Computed values

- Cs2SeS2 in Cmc2_1, No. 36, -1% uniaxial strain along [001]: SOGGA11 (remark: doubtful: it relaxed to a cell whose proportions differ from the given one's by over 8%) calculated energy band gap 1.4 eV
- VSSe in Cm, spins ferromagnetic: MS0 (remark: doubtful: it includes the strain energy of another functional's geometry) heat of formation -0.8 eV atom⁻¹
- LiIn3Sb2Te2 in P-4m2: PET-MAD-S 1.6 (machine-learned potential) heat of formation -0.5 eV atom⁻¹
- Ga2Al2BP5 in R3m, No. 160, R3m order with 14% unlike pairs: DFT (PBEsol) ΔE relative to the R3m ordered structure (43% unlike pairs) 1.004 meV atom⁻¹